wet chemical oxidation of the Ge-S bond in GeS2 (cluster model GeH2(OH)-SGeH3) by aqueous H2O2, stepwise oxidative pathway, 1 M etchant, 3 added explicit waters
functional: ωB97M-V/SMD//B3LYP-D4
remark: this method missed its lab check; no saddle was found, so a constrained structure stands in for it
Gibbs energy of the third transition state relative to the separated reactants (Ge-O forms, 25 °C): -92.9 kJ/mol

aqueous etch step in which H2O breaks the Si-O bond of SiH2(OSiH3)-OSiH3 (a cluster representing HSQ), associative pathway in pure water, 3 extra explicit H2O
functional: r2SCAN-D4/SMD//B3LYP-D4
remark: this method missed its lab check; in ωB97M-V/SMD it lies below a neighboring minimum, so is no barrier from that side
Gibbs energy of the third transition state relative to the separated reactants (Si-O breaks and H transfer, 25 °C): 56.6 kJ/mol